When a Ga vacancy with added 2 H near the interface of amorphous SiO2 on amorphous InGaZnO4 (model 2) (2.4 Å deep in a-InGaZnO4, measured from interface 1) is calculated with HISS (remark: one site in one model; the defect moves or rebonds away from this site; includes a wider rearrangement of the stack; not checked against measurements), the energy released on binding 2 free H atoms at constant charge 0 is 8.13 eV, the energy released on binding 2 free H atoms at constant charge -1 is 9.29 eV and the binding energy of 2 H relative to free atoms (positive = bound), with the Fermi level at the conduction band minimum of amorphous InGaZnO4 is 6.99 eV.
We ran transition-state theory on HSE06-D3(BJ)//r2SCAN+rVV10 on the reaction [C4H9O3P]H* + Hf(NMe2)4 → [C4H9O3P]Hf(NMe2)3* + HNMe2 (Hf(NMe2)4 = tetrakis(dimethylamido)hafnium) at a full inhibitor layer of butylphosphonic acid (bound by BuPO3H2 + H* → PC4H10O3* + H2; 5.1 per nm²) on H-capped silicon (100)-(2×1) surface, one H on each atom of the dimers (1.18 nm² supercell, gas pressure 10 Pa) (remark: not checked against measurements; from a constrained structure, not a true saddle; with estimated vibrations) and found that its Arrhenius activation energy at 250 °C, relative to the adsorbed state is 4.66 eV, its decadic logarithm of the rate coefficient in s⁻¹ for reaction out of the adsorbed state at 250 °C is -35.0 and its log10 of the reactive sticking probability at 250 °C is -47.7.
We ran scalar-relativistic r2SCAN on an isolated W⁰–Os⁰ atom pair (lowest-lying state found, unrestricted orbitals) and found that its ⟨S²⟩ at 0.45 Å is 2.01, its ⟨S²⟩ at 0.5 Å is 0.00, its ⟨S²⟩ at 0.6 Å is 2.07, its ⟨S²⟩ at 0.7 Å is 6.00, its ⟨S²⟩ at 0.8 Å is 6.00 and its ⟨S²⟩ at 0.9 Å is 2.48.
We ran DFT-PBEsol on interstitial H in a stack of amorphous SiO2 between Mo(110) electrodes with 1.8 more O per nm² (N = 8.9×10¹³ cm⁻², inside the electrode at 3.8 Å from interface 1) (remark: one site in one model; includes a wider rearrangement of the stack; not checked against measurements) and found that its defect formation energy, E_F set by the metal electrode, μ from the total energy of the H2 molecule is 0.27 eV.
When a vacant Ti site at the Si-terminated (100) facet of TiSi (structure type FeB) (bulk-truncated surface, most stable termination) is calculated with RPBE (remark: the same calculation in r2SCAN missed its lab check on pure metals' adatoms; its lowest form is Si vacancy plus Ti vacancy plus Si adatom; a lower path may exist; a lower form of the defect may exist; uses lower magnetic states in which it wasn't relaxed; this ideal face wouldn't be stable in equilibrium), the migration energy perpendicular to [010] referenced to the lowest metastable state on the path is 3.60 eV and the E_TS − E(unreconstructed defect) for migration across [010] is 3.07 eV.
When the Tc_Al defect in aluminum nitride (AlN) (charge 0, atom: N with 4 Al at 1.91 to 1.95 Å, 2.6 Å from the defect) is calculated with r2SCAN ΔSCF (remark: such values missed their lab check), the binding-energy shift of the N 1s photoemission peak from its position in the defect-free material is 0.36 eV, the initial-state N 1s binding-energy shift with respect to the pristine crystal is 0.58 eV and the final-state term of the N 1s CLS (referenced to the defect-free bulk) is -0.22 eV.
We ran a mean-field microkinetic model on rev-vdW-DF2 (worse than guessing on published processes) on TiSi2 growth on the Si-terminated (111) surface of C54-phase TiSi2 by thermal ALD (TiF4 first, SiH3Cl second) (doses: 10 Pa for 2 s then 100 Pa for 10 s, with 5 s purges) (remark: this model missed its lab check; some by-products' volatility is assumed; saturation is unsure, as dense layers rebuild the surface; rests on which adsorbates are assumed to crowd each other; a dose's limit may be the assumed depth at some temperatures) and found that its ALD window lower temperature limit, 50–400 °C scan is 275 °C and its high-temperature end of the ALD window for a scan from 50 to 400 °C is 400 °C.
When a t-Hf0.5Zr0.5O2 (110) slab in vacuum (P42/nmc, 8 cation layers) (bare slab with cations ordered in alternating Hf and Zr planes, Miller indices for a 3.6 × 3.6 × 5.2 Å cell) is calculated with r2SCAN on r2SCAN+rVV10 geometries (remark: not checked against measurements), the parent-crystal ΔE vs. bulk monoclinic (P21/c) is 114.1 meV per cation.